Within PBEsol, Fe<sub>3</sub>Si<sub>2</sub> (space group #166) (biaxially strained by -2.25% in the (0001) plane) (remark: doubtful) is found to have an E(ε) − E(0) of 20.41 meV/atom.
Pt<sub>2</sub>CoFe<sub>3</sub> (space group #10) (biaxially strained by -1.2% in the (010) plane) was studied in PBEsol, where its cell parameter a equals 4.342 Å, its b lattice parameter equals 2.741 Å, its lattice parameter c equals 6.321 Å, its D<sub>calc</sub> equals 13.71 g/cm^3, its mean nearest-neighbor separation equals 2.457 Å and its minimum first-shell distance around Pt equals 2.575 Å.
Within r2SCAN, Ni<sub>2</sub>GdP<sub>2</sub> (space group #139) is found to have a magnetization M of 1.40 μ_B/atom.
Within optPBE-vdW, Ga<sub>2</sub>Co<sub>3</sub> (space group #123) is found to have a largest atomic spin magnetic moment of 1.789 Bohr magnetons.
Na<sub>2</sub>O<sub>8</sub>IBr (space group #119) was studied in r2SCAN, where its directional harmonic mean hole mass ⟨1/m<sub>h</sub>*⟩⁻¹ equals 3.071 mₑ.
BaAg2Ge2 (space group I4/mmm) (+0.8% uniaxial strain along [100]) was studied in r2SCAN, where its electronic density of states near the Fermi level (within about 0.2 eV) equals 0.356 states/eV per atom, its E(ε) − E(0) equals 0.335 meV/atom and its uniaxial stress (+ tensile, − compressive) equals 0.673 GPa.
Within LDA, ZnCdO<sub>2</sub> (space group #141) is found to have a calculated bandgap energy of 0.00 eV.
Pt<sub>4</sub>Ti<sub>2</sub>HfSb<sub>4</sub> (space group #39) was studied in TPSS, where its calculated bandgap energy equals 0.76 eV.
InAlAu<sub>2</sub>Ti<sub>2</sub> (space group #115) was studied in HSEsol+SOC, where its calculated minimum vertical band gap equals 0.872 eV, its directional harmonic mean hole mass ⟨1/m<sub>h</sub>*⟩⁻¹ equals 0.969 mₑ, its Hill-averaged shear modulus G<sub>H</sub> equals 61.28 GPa, its VRH-averaged elastic modulus E equals 160.1 GPa, its elastic stiffness coefficient c<sub>11</sub> equals 229.6 GPa and its elastic stiffness coefficient c<sub>12</sub> equals 76.24 GPa.
C<sub>12</sub>H<sub>12</sub>N<sub>2</sub>Te<sub>2</sub> (space group #2) (pressurized to 3 GPa) was studied in r²SCAN+D3(BJ) (remark: doubtful: the cell isn't fully relaxed), where its directional harmonic mean hole mass ⟨1/m<sub>h</sub>*⟩⁻¹ equals 0.884 mₑ.
Within HISS, Pt3Au2Ga2 (space group R-3m) is found to have an electronic density of states near the Fermi level (within about 0.2 eV) of 0.343 states/eV per atom, a Hill-averaged shear modulus G<sub>H</sub> of 30.98 GPa, a VRH-averaged elastic modulus E of 87.37 GPa, a Hill-averaged Poisson ratio of 0.410, an isotropic aggregate V<sub>P</sub> of 3.543 km s⁻¹ and a S-wave velocity of the polycrystalline material of 1.382 km s⁻¹.
Within HSE06, InAu<sub>5</sub>Co<sub>4</sub> (space group #123) (remark: doubtful: it relaxed to a cell whose proportions differ from the given one's by over 8%) is found to have a ΔH<sub>f</sub> of -0.08 eV atom⁻¹.
SiSn (space group F-43m) (+1.5% biaxial strain in the (111) plane, other dimensions held) was studied in PBEsol (remark: without LO-TO splitting), where its highest phonon wavenumber at q = 0 (without LO–TO splitting) equals 337 cm^-1.
Within PBEsol, GaFe<sub>3</sub>Ge<sub>2</sub> (space group #191) is found to have a ΔH<sub>f</sub> of -0.24 eV atom⁻¹.
Within HSE06, V<sub>6</sub>ZrHfGe<sub>4</sub> (space group #38) (biaxially strained by +2.4% in the (001) plane) (remark: doubtful: the average over energy may be far from the value at the Fermi level itself, and can even change the other way) is found to have an electronic density of states near the Fermi level (within about 0.4 eV) of 0.318 states/eV per atom.
Cu<sub>2</sub>GeSn<sub>3</sub>O<sub>6</sub> (space group #8) was studied in MACE-MPA-0 (machine-learned potential), where its Hill-averaged shear modulus G<sub>H</sub> equals 26.35 GPa, its VRH-averaged elastic modulus E equals 71.73 GPa, its Hill-averaged Poisson ratio equals 0.361, its isotropic aggregate V<sub>P</sub> equals 4.704 km s⁻¹, its S-wave velocity of the polycrystalline material equals 2.193 km s⁻¹ and its elastic Debye temperature θ<sub>D</sub> equals 289.0 K.
Within PBEsol, HfCd<sub>4</sub>SiO<sub>8</sub> (space group #10) is found to have a calculated bandgap energy of 1.15 eV.
Within HSE06, GeSnTe2 (space group P4/mmm) is found to have a calculated bandgap energy of 0.00 eV.
Within optB88-vdW, rock-salt SiC (space group Fm-3m) (remark: doubtful: it includes the strain energy of another functional's geometry) is found to have a structural energy difference relative to the R3m form of 826.1 meV/atom.
Within PBEsol, SnGe<sub>3</sub>C<sub>6</sub> (space group #119) is found to have a cell volume per atom of 11.3 Å³/atom.
Al<sub>4</sub>CuCo<sub>3</sub> (space group #123) (-1.2% uniaxial strain parallel to [100]) was studied in r2SCAN, where its lattice parameter c equals 11.73 Å, its D<sub>calc</sub> equals 6.246 g/cm^3, its mean nearest-neighbor separation equals 2.454 Å, its minimum first-shell distance around Cu equals 2.552 Å, its longest Cu bond length in the first coordination shell equals 3.013 Å and its average lateral strain equals 0.362 %.
Within HSE06, tI16-B<sub>2</sub>CO is found to have a m<sub>e</sub>* of 0.42 mₑ.
PtZnF<sub>6</sub> (space group #148) was studied in SevenNet-0 (machine-learned potential), where its Hill-averaged shear modulus G<sub>H</sub> equals 20.01 GPa, its VRH-averaged elastic modulus E equals 50.08 GPa, its Hill-averaged Poisson ratio equals 0.252, its isotropic aggregate V<sub>P</sub> equals 3.207 km s⁻¹, its S-wave velocity of the polycrystalline material equals 1.848 km s⁻¹ and its elastic Debye temperature θ<sub>D</sub> equals 258.1 K.
Sc<sub>3</sub>MgSe (space group #65) was studied in BEEF-vdW, where its calculated bandgap energy equals 0.00 eV.